1. TiAl (101) coating on SiO2 (0001) (quartz type): r2SCAN+rVV10 with HSE06 band edges electron barrier 2.03 eV